First-principles data

According to phonons at Γ and the response to a field (r2SCAN), Mg2Zn3SeS4 [I-4m2, #119] has a static relative permittivity supplied to AMSET of 7.8 and an effective polar phonon energy of 42 meV.